First-principles data

compound & space group & case & theory & remark & result \\
\hline
BaCuGe & Pnma & (001) surface & RPBE & - & RPBE energy barrier for dissociative chemisorption of NH$_{3}$(g) 0.41 eV; dissociation barrier of adsorbed NH$_{3}$ (RPBE) 0.89 eV; transition-state energy E$_{TS}$ for dissociative adsorption of NH$_{3}$ with the RPBE functional 0.41 eV; non-dissociative NH$_{3}$ adsorption energy with the RPBE functional -0.48 eV; E$_{ads}$(dissociated NH$_{3}$, adjacent fragments, RPBE) -0.61 eV \\
Li$_{3}$InO$_{3}$ & R$\bar{3}$ & - & an optimally tuned hybrid with spin-orbit coupling & - & theoretical bandgap 5.84 eV \\
Na3BaYO4 & Cm & element: Na, temperature: 600, vacancies: 2 & PET-MAD corrected by r²SCAN, by classical dynamics & - & logarithm of the sodium ion conductivity (or its upper limit) at 600 K with 2% vacancies on the sodium sublattice -1.52 log₁₀ of S/cm; Arrhenius activation energy of sodium diffusivity with 2% of sodium sites unoccupied from MD simulations using a DFT-corrected machine-learning potential 0.22 eV \\
GaSb:Zn (N_Zn = 10^20.6 cm⁻³, T$_{growth}$ = 700 °C, anion share = 0.73) & - & - & r²SCAN & in holes, at the solubility limit & log10 doping limit (cm⁻³) 20.81 \\